First-principles data

MgO(100) [Fm3̄m] on top of AgGaS₂(101) [I4̄2d] by r²SCAN+rVV10 -> work of separation W_sep 0.638 J/m², shortest interatomic distance across the interface 1.98 Å, interface dipole -2.37 eV